Calculated properties

Crystal, Theory, Bader net charge Q_ads [e], "Work-function difference between the surface with and without the adsorbate, one adsorbate per 1.35 nm² [eV]", Highest unscaled harmonic adsorbate frequency ω_max [1/cm]
NH₂NH_ads on ruthenium (101̄5), rev-vdW-DF2, -0.28, -0.65, 3369